Simulation summary

When Pb4FeRuTa2O12 (I4/mmm) is calculated with DFT (r2SCAN) (remark: doubtful: the cell and its end members may not have kept one structure), the formation energy referenced to the P4/mmm phases of Pb₂FeTaO₆ and Pb₂RuTaO₆ is -21.41 meV/atom.